LDA predicts that Ge2ZrSnS2Se6 (space group P1) (remark: doubtful: it includes the strain energy of another functional's geometry) has an energy of mixing ΔE_mix (reference states: GeSnSSe3 and GeZrSSe3, both in space group Cm) of 18.64 meV/atom.